Simulation summary

## quartz (SiO2) (space group P3221), pair made of a substitutional fluorine impurity at the oxygen site and a substitutional boron impurity at the silicon site, charge -1, spin 1/2, about C1 symmetry, nucleus: O with 2 Si at 1.60 to 1.65 Å, 1.65 Å from the atom with the most spin, the lower in isotropic coupling's size of 2 such
DD-PBE0 on HSE06 geometries results
remark: this charge is never the stable one
isotropic hyperfine parameter a for ¹⁷O: -49.9 MHz
¹⁷O dipolar hyperfine coupling T (A∥ = a_iso + 2T): -6.15 MHz
nuclear quadrupole coupling constant of ¹⁷O: -5.73 MHz
atomic spin population (Voronoi partitioning): 0.039 electrons

## near-interface Ge dangling bond with three Ge back-bonds at Al2O3/Ge(001), 0.7 Å into the Ge from interface 1, the upper (001) face of Ge against Al2O3, total charge 0, reaction: Ge• + H2O → Ge-OH + H
r²SCAN results
remark: one path at one site in one model; the released atom ends up bonded, not free; the start is hardly a minimum; only H's modes are counted, with one too many at the saddle; not checked against measurements
zero-point vibrational energy (ZPVE) correction to the forward barrier height, with H: -0.077 eV
change in forward barrier height due to zero-point energy, deuterated: -0.055 eV
zero-point vibrational energy correction to the reverse activation barrier, ordinary hydrogen (¹H): -0.117 eV
ΔZPE of the reverse barrier with deuterium: -0.082 eV
ZPE correction to the reaction energy (H): 0.039 eV
zero-point energy contribution to ΔE of reaction, with deuterium: 0.028 eV

## pristine Ir(111), C atom (bonded to H and 2 C, and to Ir of the surface; one of 2 alike) of intact adsorbed pyrrole, adsorbed at a surface density of 0.98 × 10¹⁴ per cm²
RPBE ΔSCF on r2SCAN+rVV10 geometries results
remark: its lab check passed, but had no case like this
BE(C 1s) relative to the Fermi edge with single-line experimental calibration: 284.57 eV

## reaction Rh(CH3C(O)CHC(CH2)O)(acac)2* → Rh(acac)2* + CH3C(O)CHC(CH2)O* on Si-terminated MnP-type RhSi(011) (axes b < a < c), acac: acetylacetonate
harmonic transition-state theory on rev-vdW-DF2 results
remark: this method missed its lab check on barriers; the barrier may be too low, as DFT didn't follow the whole path; the saddle is mainly another motion than the bond's breaking
log10 k_fwd (s⁻¹) at 200 °C: 0.6
log10 k_fwd (s⁻¹) at 300 °C: 2.8
log10 k_fwd (s⁻¹) at 400 °C: 4.3
log10 of the site-normalized backward rate constant in s⁻¹ at unit coverages, 300 °C: -11.9

## cubic diamond (C), V(C)-mediated B(C) diffusion, path: the lowest for long-range travel, charge -2
HSE06 results
remark: the pair may not be bound; the same calculation in r2SCAN missed its lab check
migration volume ΔVm = ∂Em/∂P: -0.3 Å3
biaxial strain sensitivity of the activation energy for migration, (001) plane, tension positive, signed minimum over orientations: -6 meV/%
dE_m/dε for in-plane biaxial strain, (001) plane (ε > 0 in tension, max. over orientations): 57 meV/%
(∂Em/∂ε)_min over orientations, uniaxial stress along [110], tension positive: -152 meV/%
max. dE_m/dε over orientations (uniaxial stress ∥ [110], tensile ε > 0): 146 meV/%

## extra H atom at an interstitial site in a stack of monoclinic HfO2(010) between Mo(110) electrodes, host: monoclinic HfO2, distance from electrode surface plane: 10.2 Å at interface 1, defects per unit area: 9.4×10¹³ cm⁻²
HSE06 results
remark: one site in one model
formal charge state of the defect at the electrode's EF: -1 e
Bader electron transfer from the defect to the electrode: -0.26
shortest bond length of the H atom, to Hf: 1.97 Å
Q_Bader(H): -0.53 e

## initially bare W(110), then modified (added Cl: 4.7 per nm²), recoil ejection of Cl from the surface, kick along the outward normal to the Cl atom, which has 3 Cl-W bonds to the surface and is outermost, 0.85 nm² cell at 0 K, one trajectory after a recoil of 4.457 eV
r2SCAN molecular dynamics results
max. Cl restoring force: 2.00 eV/Å
outward normal displacement of Cl at peak force: 0.68 Å
exit angle relative to the surface normal as the chlorine breaks free: 4 deg
parallel kinetic energy E∥ of Cl on clearing the surface: 0.00 eV
slab kinetic energy as the Cl atom clears the surface: 0.09 eV
maximum atomic displacement in the slab as the Cl atom clears the surface: 0.12 Å

## gas-phase ion-pair formation e⁻ + PdMe2 → PdMe⁺ + CH3⁻ + e⁻
CCSD(T)//ωB97X-D3(BJ) results
remark: not checked against measurements
Eth (thermochemical, 0 K): 10.08 eV

## gaseous Se(iPr)Cl, name: chloro(isopropyl)selenium
PBE0-D3(BJ)//ωB97X-D3(BJ) results
remark: not checked against measurements
IE_v: 8.49 eV
adiabatic ionisation energy: 8.38 eV
vertical first electron affinity: 0.16 eV
adiabatic electron affinity Eea: 1.46 eV
vertical photodetachment energy of the anion: 2.87 eV

## gaseous HfF4(NH3), name: amminetetrafluorohafnium
ωB97M-V//ωB97X-D3(BJ) results
remark: not checked against measurements; the ion is at best metastable; a dipole-bound anion wouldn't show in this basis
adiabatic EA with the anion optimized to a complex of weakly interacting fragments: -0.39 eV

## gaseous SiMe3(SH), name: trimethyl(sulfanyl)silane
binary-encounter-Bethe (BEB) theory on Hartree-Fock orbitals with an ωB97M-V threshold results
remark: not checked against measurements
peak value of the total electron ionisation cross-section Q_ion: 15.8 Å²
electron energy at the peak of the ionisation cross section: 68 eV

## Pd (space group Fm-3m), H trapped at a vacancy
r2SCAN+rVV10 on rescaled r2SCAN geometries results
remark: not checked against measurements; run without spin, though r2SCAN would give the crystal moments
log10 of the vacancy concentration per host atom required to trap 50% of the H at 100 °C: -2.3
log10 of the vacancy concentration per host atom required to trap 50% of the H at 400 °C: -1.1
log10 of the vacancy concentration per host atom required to trap 50% of the H at 800 °C: -0.5